Computed values

GaB5N4P2 (space group Amm2)
functional: GFN1-xTB (tight binding)
remark: doubtful: it relaxed to a cell whose proportions differ from the given one's by over 8%
average DOS within approximately ±0.4 eV of the Fermi level: 0.228 states/eV per atom

HfV$_{2}$TiSi$_{8}$ (space group Cm)
functional: LAK
average DOS within approximately ±0.4 eV of the Fermi level: 0.399 states/eV per atom